First-principles data

r2SCAN meta-GGA predicts that 3C-SiC (F-43m) with Mg on 1.56% of the C sites (7.6×10²⁰ cm⁻³) (periodic array of neutral dopants, at the undoped r2SCAN lattice, a competing form, site symmetry 3m) (remark: not checked against measurements) has an energy referenced to the most stable defect geometry with local symmetry 3m of 0.08 eV, an average bond length around Mg of 2.369 Å, a shortest nearest-neighbour bond length at the magnesium atom of 2.239 Å, a length of the longest bond between magnesium and its nearest neighbours of 2.413 Å, an off-centre displacement of magnesium of 0.69 Å and a magnetic moment per impurity atom of 1.99 μ_B.